Simulation summary

Within PET-OMAD-S+D3(BJ) (machine-learned potential), LiAlC4N4 (P-43m) is found to have a lowest ω_opt(Γ) (< 0 if imaginary) of 71.14 cm-1.

Within DFT (PBEsol), Pt2Pb5 (R-3m) is found to have a lowest ω_opt(Γ) (< 0 if imaginary) of 35.39 cm-1.

Within PET-MAD-S 1.6 (machine-learned potential), the Y-Pd-Sn compound YPd2Sn2 (I4/mmm) is found to have a lowest ω_opt(Γ) (< 0 if imaginary) of 31.32 cm-1.

Within vdW-DF2, MnRh2S4 (manganese rhodium sulfide) (Fd-3m) is found to have a lowest ω_opt(Γ) (< 0 if imaginary) of 118.8 cm-1.

Within MACE-MPA-0 (machine-learned potential), In4GeTe3 (I4/mmm) is found to have a lowest ω_opt(Γ) (< 0 if imaginary) of -26.10 cm-1.

MnIr4Ge6 (manganese iridium germanide) (I-42m) was studied in DFT (PBEsol) (remark: not the ground state), where its lowest ω_opt(Γ) (< 0 if imaginary) equals 92.98 cm-1.

Within MACE-MPA-0 (machine-learned potential), Ba2TeSe2 (I4/mmm) is found to have a lowest ω_opt(Γ) (< 0 if imaginary) of 30.04 cm-1.

Within PET-OMat-S (machine-learned potential), the Ir-Ru-Ag compound IrRu4Ag3 (P3m1) is found to have a lowest ω_opt(Γ) (< 0 if imaginary) of 30.72 cm-1.